Task: estimate the r2SCAN+rVV10 result for the reaction Si-Si + H2O → Si-OH + H-Si of one molecule with one Si-Si bond in a-SiOₓ (x = 1.75, Si40O70 model) (at one 2.29 Å bond picked for a low transition state and as typical, with the attacked Si bonded to 3 O and 1 Si, and the leaving Si to 3 O and 1 Si at angles of 100°, 109° and 120° to the bond, at the transition state) (remark: the glass is a bond-switching model; other bonds change too).
Answer: imaginary frequency (rest of the glass fixed) 1087 cm^-1, distance between the attacked and leaving Si atoms 2.56 Å, interatomic distance from the attacked Si center to the O of the reacting molecule 1.93 Å, distance between the attacking molecule's oxygen and the transferring hydrogen 1.28 Å and interatomic distance between the departing Si and the migrating H 1.75 Å